| formula | space group | case | theory | remark | equilibrium E$_{a}$ for Os-vacancy-assisted diffusion from the ground-state site, Os-rich [eV] | Os-rich equilibrium activation enthalpy of diffusion via V_Al, with its most stable site as the zero of energy [eV] | Al-rich equilibrium activation enthalpy of diffusion via V_Os, with its most stable site as the zero of energy [eV] | equilibrium E$_{a}$ for Al-vacancy-assisted diffusion from the ground-state site, Al-rich [eV] |
|---|---|---|---|---|---|---|---|---|
| intermetallic OsAl | Pm$\bar{3}$m | Sc in solid solution, element-rich limits at μ$_{i}$ = μ$_{i}$(pure element) or where a vacancy formation energy reaches zero, other compounds neglected | DFT-r2SCAN | this method missed its lab check; this route is in doubt | 4.89 | 6.19 | 3.22 | 8.06 |